DFT results

formula, case, method, remark, result
AlCl3I(ads) → AlCl2I(ads) + Cl(ads) on Al3Sc(111) with mixed Al/Sc termination, -, r2SCAN+rVV10//rev-vdW-DF2, the same calculation in rev-vdW-DF2 missed its lab check, activation barrier relative to the adsorbed reactant 0.21 eV
reaction NiCp(NO)* → Ni(cyclo[CCHCHCHCH])(NO)* + H* on Ni/Si-terminated NiSi(111), -, RPBE//rev-vdW-DF2, -, activation barrier relative to the adsorbed reactant 1.93 eV; transition-state energy relative to the gas-phase reactant 0.60 eV
surface reaction CH3C(CH2)CH3_ads → CH3C(CH2)CH2_ads + H_ads on single-crystal Mo(110), -, optB88-vdW//rev-vdW-DF2, the same calculation in rev-vdW-DF2 missed its lab check, activation barrier relative to the adsorbed reactant 0.47 eV; transition-state energy relative to the gas-phase reactant -1.04 eV
"AlI2* dissociation to AlI* + I* on the (110) face of the γ phase of TiAl, Al-terminated", -, r2SCAN+rVV10//rev-vdW-DF2, the same calculation in rev-vdW-DF2 missed its lab check; the slab's lower magnetic state isn't used, activation barrier relative to the adsorbed reactant 0.25 eV
C2H4* → 2 CH2* on the Ru/Si-terminated (110) surface of CsCl-type RuSi, -, optB88-vdW//rev-vdW-DF2, the same calculation in rev-vdW-DF2 missed its lab check, activation barrier relative to the adsorbed reactant 2.00 eV; transition-state energy relative to the gas-phase reactant 1.08 eV
reaction Rh(CH2CCH2)* → Rh* + CH2CCH2* on Si-terminated MnP-type RhSi(011) (axes b < a < c), -, r2SCAN+rVV10//rev-vdW-DF2, the same calculation in rev-vdW-DF2 missed its lab check; a much lower path may exist, activation barrier relative to the adsorbed reactant 1.28 eV
cyclo[CCCH2CHCHCHCHCH]* → cyclo[CCCH2CHCHCCHCH]* + H* on Al/Ir-terminated IrAl(110), -, rev-vdW-DF2, this method missed its lab check, activation barrier relative to the adsorbed reactant 1.39 eV
reaction RhCp(CO)2* → RhCp(CO)* + CO* on Rh(111) precovered with 5.7 NH per nm², supercell area of 1.57 nm², rev-vdW-DF2, this method missed its lab check on clean surfaces' barriers, "activation barrier relative to the adsorbed reactant 0.29 eV; transition-state energy relative to the gas-phase reactant -2.16 eV; transition-state energy relative to that on the clean surface, both referenced to the gas phase 0.96 eV"
Al(CH3)F(ads) → AlF(ads) + CH3(ads) on Al3Ti(110) with Al termination, -, RPBE//rev-vdW-DF2, the top lies below the separated reactants or products, activation barrier relative to the adsorbed reactant 0.53 eV
the reaction SiI2CH3* → CH3* + SiI2* on Si-terminated tetragonal WSi2(112), -, RPBE//rev-vdW-DF2, "only an estimate, as no saddle converged", activation barrier relative to the adsorbed reactant 1.27 eV
CH2CH(a) → C2H2(a) + H(a) on the Al-terminated (110) face of Al3Ta, -, r2SCAN+rVV10//rev-vdW-DF2, the same calculation in rev-vdW-DF2 missed its lab check, activation barrier relative to the adsorbed reactant 1.02 eV
reaction Cu(hfac)(vtms)* → Cu(vtms)* + hfac* on Al-terminated θ-CuAl2(001) precovered with 5.5 CH3 per nm², "1.83 nm² cell, hfac: hexafluoroacetylacetonate, vtms: vinyltrimethylsilane, SiC5H12", r2SCAN+rVV10//rev-vdW-DF2, "the same calculation in rev-vdW-DF2 missed its lab check on clean surfaces' barriers; the surface itself rearranges; the layer rearranges into a higher form than its reference, and a lower one may exist; it may split as it lands", activation barrier relative to the adsorbed reactant 0.19 eV
surface reaction CH3NHCH2_ads → CH3NHCH_ads + H_ads on single-crystal Ru(0001), -, RPBE//rev-vdW-DF2, -, activation barrier relative to the adsorbed reactant 0.38 eV
reaction Ta(N(CH3)2)5(NH2)* → Ta(N(CH3)2)5(NH)* + H* on N-terminated ε-TaN(10-11), -, optB88-vdW//rev-vdW-DF2, the same calculation in rev-vdW-DF2 missed its lab check, activation barrier relative to the adsorbed reactant 0.87 eV
the reaction CHCHCCCH* → CHCCCH* + CH* on Si-terminated IrSi(011) (axes b < a < c), -, RPBE//rev-vdW-DF2, -, activation barrier relative to the adsorbed reactant 1.87 eV
SiBrCl2(a) → SiCl2(a) + Br(a) on the Si-terminated (10-12) face of NbSi2, -, optB88-vdW//rev-vdW-DF2, the same calculation in rev-vdW-DF2 missed its lab check, activation barrier relative to the adsorbed reactant 0.16 eV
cyclo[CH2CH2CH2CH2CH](a) → cyclo[CH2CH2CH2CHCH](a) + H(a) step on a CoSi2(111) slab with Si termination, -, RPBE//rev-vdW-DF2, -, activation barrier relative to the adsorbed reactant 1.18 eV
reaction Ir(EtCp)(cod)* → Ir(cyclo[CCH2CH2CHCHCH2CH2CH])(EtCp)* + H* on Ir(111) precovered with 0.6 (EtCp) per nm², "1.61 nm² cell, cod: 1,5-cyclooctadiene", optB88-vdW//rev-vdW-DF2, the same calculation in rev-vdW-DF2 missed its lab check on clean surfaces' barriers, activation barrier relative to the adsorbed reactant 0.66 eV
CH2NH(ads) → CHNH(ads) + H(ads) on TiN(100) with mixed N/Ti termination, -, rev-vdW-DF2, this method missed its lab check, activation barrier relative to the adsorbed reactant 1.16 eV; transition-state energy relative to the gas-phase reactant 0.12 eV
reaction chain-C6* → 2 CCC* on Al/Ni-terminated NiAl(110), chain-C6: a chain of bare carbon atoms, rev-vdW-DF2, this method missed its lab check, activation barrier relative to the adsorbed reactant 1.44 eV
the reaction Mo((CH3)3CNH2)(NH2)* → Mo(NH2)* + (CH3)3CNH2* on Mo/N-terminated β-Mo2N(001), -, optB88-vdW//rev-vdW-DF2, the same calculation in rev-vdW-DF2 missed its lab check; an earlier saddle may be higher, activation barrier relative to the adsorbed reactant 0.94 eV
SiFCH3(a) → SiCH3(a) + F(a) on the Si-terminated (111) face of NiSi2, -, optB88-vdW//rev-vdW-DF2, the same calculation in rev-vdW-DF2 missed its lab check, activation barrier relative to the adsorbed reactant 0.55 eV
bond scission in cyclo[C(CH2CH3)(SiI)CHCHCHCH]* giving (EtCp)* and SiI* on the Ni-terminated (100) facet of δ-Ni2Si (cell edges b < a < c), -, r2SCAN+rVV10//rev-vdW-DF2, "the same calculation in rev-vdW-DF2 missed its lab check; only an estimate, as no saddle converged", activation barrier relative to the adsorbed reactant 0.72 eV
the reaction MoCl3* → MoCl2* + Cl* on Si-terminated Mo5Si3(110), -, optB88-vdW//rev-vdW-DF2, the same calculation in rev-vdW-DF2 missed its lab check, activation barrier relative to the adsorbed reactant 0.65 eV
SiHF2(ads) → SiHF(ads) + F(ads) on hexagonal MoSi2(10-11) (Si termination), -, RPBE//rev-vdW-DF2, the surface itself rearranges; a pose with a barely broken bond is lower; the top lies below the separated reactants or products, activation barrier relative to the adsorbed reactant -0.09 eV
decomposition of the HF adsorbate to F and H adatoms on mixed Co/Si-terminated CoSi(100), -, optB88-vdW//rev-vdW-DF2, the same calculation in rev-vdW-DF2 missed its lab check, activation barrier relative to the adsorbed reactant 0.50 eV; transition-state energy relative to the gas-phase reactant 0.22 eV
dissociation of adsorbed SiClN(CH3)2 into adsorbed N(CH3)2 and SiCl on the Si-terminated C54 TiSi2(111) surface, -, optB88-vdW//rev-vdW-DF2, the same calculation in rev-vdW-DF2 missed its lab check, activation barrier relative to the adsorbed reactant 0.59 eV
the reaction AlCl* → Al* + Cl* on Al-terminated RuAl(100), -, optB88-vdW//rev-vdW-DF2, the same calculation in rev-vdW-DF2 missed its lab check, activation barrier relative to the adsorbed reactant 0.18 eV; transition-state energy relative to the gas-phase reactant -1.26 eV
CH2NH(ads) → CH2(ads) + NH(ads) on Cu(111), -, r2SCAN+rVV10//rev-vdW-DF2, the same calculation in rev-vdW-DF2 missed its lab check, activation barrier relative to the adsorbed reactant 1.30 eV; transition-state energy relative to the gas-phase reactant 0.38 eV